Calculated properties

[GGA-PBEsol] lone Cu adatom on an Pt-doped Cu(100) surface (1/4 of top-layer sites substituted) (remark: not checked against measurements; the added element's arrangement is assumed): E_a for hopping along the fast-diffusion direction = 0.624 eV, E_a for exchange with a surface atom = 1.067 eV
[GGA-PBEsol] a single Cu adatom on Ru(0001) with Zn in a quarter of its top layer (remark: not checked against measurements; the added element's arrangement is assumed): E_a for hopping along the fast-diffusion direction = 0.352 eV